First-principles data

When hexagonal ScHf9Ir3Si [P63/mmc, hexagonal] is calculated with r2SCAN, the formation energy from the elements is -0.6 eV per atom.
When monoclinic B4O5S [P21/m, monoclinic] is calculated with r2SCAN+rVV10, the formation energy from the elements is -2.1 eV per atom.